Task: estimate the r2SCAN and r2SCAN+rVV10 result for MgCd2Se2S [Cmc21] (remark: signs depend on the cell's orientation).
Answer: r33 (electronic contribution) -1.77 pm/V, r42 (electronic contribution) 0.94 pm/V, r23 (electronic contribution) 0.96 pm/V, r13 (electronic contribution) 0.91 pm/V and r51 (electronic contribution) 0.89 pm/V

Q: What does r2SCAN and r2SCAN+rVV10 give for BiAlTeCl₄ [I4̄] (remark: signs depend on the cell's orientation)?
A: The r13 (electronic contribution) is 0.48 pm/V, the r51 (electronic contribution) is 0.49 pm/V, the r41 (electronic contribution) is 0.12 pm/V and the r63 (electronic contribution) is 0.12 pm/V.

Task: estimate the r²SCAN result for cristobalite-type boron arsenate (remark: signs depend on the cell's orientation).
Answer: r13 (electronic contribution) -0.82 pm/V, r63 (electronic contribution) -1.21 pm/V, r51 (electronic contribution) -0.80 pm/V and r41 (electronic contribution) -1.19 pm/V

Task: estimate the r²SCAN result for SrCaNF [R3m] (remark: signs depend on the cell's orientation).
Answer: r13 (electronic contribution) 2.88 pm/V, r51 (electronic contribution) 3.76 pm/V, r22 (electronic contribution) 2.80 pm/V and r33 (electronic contribution) -0.16 pm/V

Q: What does r²SCAN give for YAl₃N₄ [Cm] (remark: signs depend on the cell's orientation)?
A: The r23 (electronic contribution) is -1.73 pm/V, the r42 (electronic contribution) is -1.71 pm/V, the r53 (electronic contribution) is -0.56 pm/V, the r33 (electronic contribution) is 0.00 pm/V, the r31 (electronic contribution) is -0.55 pm/V and the r11 (electronic contribution) is -0.03 pm/V.

Task: estimate the r²SCAN result for hexagonal monocalcium aluminate (remark: signs depend on the cell's orientation).
Answer: r33 (electronic contribution) -0.20 pm/V, r51 (electronic contribution) 0.00 pm/V, r41 (electronic contribution) 0.00 pm/V and r13 (electronic contribution) 0.00 pm/V

Task: estimate the r²SCAN result for Y3MgAlS7 [P63] (remark: signs depend on the cell's orientation).
Answer: r33 (electronic contribution) 1.12 pm/V, r13 (electronic contribution) -0.05 pm/V, r51 (electronic contribution) -0.05 pm/V and r41 (electronic contribution) 0.00 pm/V

Q: What does r²SCAN give for ScSnNbO₆ [P4₂nm] (remark: signs depend on the cell's orientation)?
A: The r33 (electronic contribution) is 0.46 pm/V, the r13 (electronic contribution) is 0.37 pm/V and the r51 (electronic contribution) is 0.33 pm/V.